r2SCAN+D3(BJ) predicts that indium-site magnesium (site 2 of 2) in In3Te4 in R-3m (sublattice concentration 1/12) (remark: doubtful) has a density of states within about 0.4 eV of the Fermi level of 0.203 states/eV per atom.
PBEsol gives Nb2V2C3Si in P3m1 a density of states within about 0.4 eV of the Fermi level of 0.544 states/eV per atom, a shear modulus (Hill average) of 145.6 GPa, a Young's modulus (Hill average) of 366.2 GPa, an elastic constant C11 of 426.6 GPa, an elastic constant C12 of 165.5 GPa and an elastic constant C13 of 178.1 GPa.
PBEsol gives carbon-site sulfur (site 2 of 3) in Zr8C5N3 in R-3m (sublattice concentration 1/10) a density of states within about 0.4 eV of the Fermi level of 0.264 states/eV per atom.
PBEsol predicts that gallium-site zinc in GaCu2AuTe4 in I-42m (sublattice concentration 1/4) has a density of states within about 0.4 eV of the Fermi level of 0.538 states/eV per atom.
MS-B86bl gives N substituting for S in a sheet of TaS2 (4.17% N) a density of states within about 0.4 eV of the Fermi level of 0.313 states/eV per atom.
WC predicts that AlHf3C in Cmcm has a density of states within about 0.4 eV of the Fermi level of 0.576 states/eV per atom.
rSCAN predicts that GaInSe2 in P4/mmm has a density of states within about 0.4 eV of the Fermi level of 0.355 states/eV per atom.
N12 predicts that Au2RhNb2 in Immm has a density of states within about 0.4 eV of the Fermi level of 0.756 states/eV per atom.
r2SCAN+SOC gives niobium-site molybdenum in RhIr2Nb in P4/mmm (sublattice concentration 1/8) a density of states within about 0.4 eV of the Fermi level of 0.448 states/eV per atom.
PBEsol predicts that niobium-site vanadium (14-fold site) in FeNb4Ta3 in P4/mmm (sublattice concentration 1/16) has a density of states within about 0.4 eV of the Fermi level of 1.097 states/eV per atom, a spin polarisation near the Fermi level of 2.24 %, a net spin moment of the cell of 1.922 μB and a largest spin moment on one atom of 1.070 μB.
SOGGA11 predicts that copper-site zinc (5-fold site) in Sn4InCu3Sr2 in P-4m2 (sublattice concentration 1/12) has a density of states within about 0.4 eV of the Fermi level of 0.311 states/eV per atom.
r2SCAN+SOC predicts that palladium-site platinum (next to 8 Ag and 4 Pd) in Ag5Pd4 in C2/m (sublattice concentration 1/16) has a density of states within about 0.4 eV of the Fermi level of 0.405 states/eV per atom.